First-principles data

At the r2SCAN meta-GGA level, TaN (P-6m2, no. 187) (WC-type, uniaxial strain perpendicular to (11-20), lateral lattice parameters fixed) shows a Ta-N bond length (most elongated bond of this type) under a tensile strain of 15% of 2.381 Å, a Ta-N bond length (most elongated bond of this type) under a tensile strain of 18% of 2.416 Å, a Ta-N bond length (most elongated bond of this type) under a tensile strain of 21% of 2.451 Å, a Ta-N bond length (most elongated bond of this type) under a tensile strain of 24% of 2.488 Å, a Ta-N bond length (most elongated bond of this type) under a tensile strain of 27% of 2.526 Å and a Ta-N bond length (most elongated bond of this type) under a tensile strain of 30% of 2.564 Å.